F at the Σ11 (332)[1-10] symmetric tilt grain boundary in bcc Mo, 1.07 solute atoms per nm² / DFT-PBEsol (remark: the same calculation in r2SCAN missed its lab check) / segregation energy from its most stable site in bulk Mo (negative if bound) (most stable site) -2.29 eV
monoclinic HfO2 (P21/c), Br on O's site, charge +3, on the O site with 3 Hf at 2.04 to 2.14 Å / DFT-r2SCAN / Bader charge of O (one atom 4.2 Å from the defect's centre) -1.31 e / Bader charge of O (one atom 4.3 Å from the defect's centre) -1.32 e
amorphous SiO<sub>2</sub> with 4.1 OH/nm², reaction O-H* + Ru(cymene)(chd) → O-Ru(cymene)(chd·H)* (Ru(cymene)(chd) = (1,3-cyclohexadiene)(p-cymene)ruthenium) at a full inhibitor layer of bis(dimethylamino)dimethylsilane (bound by SiMe2(NMe2)2 + H* → SiC4H12N* + C2H7N; 2.1 per nm²), less one molecule per cell,, 1.45 nm² cell / r²SCAN+rVV10 (remark: one patch of a glass that a learned potential made; the reference layer relaxed to a lower form; the slab has a lower form) / Bader charge of the reacting O atom at the transition state -1.55 e / Bader charge of the reacting H atom at the transition state 0.33 e / Bader charge of the reacting Ru atom at the transition state 0.74 e / Bader charge of the reacting C atom at the transition state -0.19 e
the third intermediate in the aqueous cleavage of the Si-O bond of SiF3-OSi(OH)3 (a cluster model of SiO2) by water (helped by H2PO4⁻), 3 further explicit waters, etchant at 1 mol/L, associative path; at this point: adduct / ωB97M-V/SMD//B3LYP-D4 / Si-O Wiberg bond order (bond to the leaving group) 0.39 / intrinsic atomic orbital charge on the central Si 2.03 e / intrinsic atomic orbital charge on the leaving O -0.87 e
amorphous Si<sub>3</sub>N<sub>4</sub> film surface with NH<sub>2</sub> and NH site densities of 4.3 and 4.3 nm⁻², respectively, reaction [CHO2]* + Mo(CO)6 → [CHO2]Mo(CO)5* + CO at a full inhibitor layer of HCOOH (bound by HCOOH + NH2* → CHO2* + NH3; 4.3 per nm²), less one molecule per cell,, 1.16 nm² cell / rev-vdW-DF2//r²SCAN+rVV10 (remark: not checked against measurements; its edge-sharing tetrahedra may be unusually reactive; one patch of a glass that a learned potential made; the slab has a lower form) / transition-state energy (relative to the separated reactants) 0.74 eV / activation barrier (from the adsorbed state) 1.28 eV / reaction energy (from the separated reactants to the adsorbed products) 0.14 eV / reaction energy (from the separated reactants to the separated products) 0.36 eV
aluminium nitride (P6<sub>3</sub>mc), wurtzite structure, in tension along [0001], other stresses relaxed / RPBE (remark: the same calculation in r2SCAN missed its lab check) / ideal tensile strength (first peak of the true stress) 35.5 GPa
indium gallium zinc oxide (P2/m), Li on the Zn site, with its cations ordered, net spin 1 μB at charge 0 and 0 μB at charge -1 / DFT-r2SCAN (remark: depends on the cell's size) / mass-weighted displacement ΔQ between the charge states (0/-1) 0.63 amu^½ Å / largest displacement of an atom between the charge states (0/-1) 0.04 Å
3C-gallium monophosphide, Fe interstitial / r²SCAN with HSE06 band edges (remark: a lower state may be missing; such peaks were too low in GaN) / emission peak if radiative (hole capture at charge 0) 0.92 eV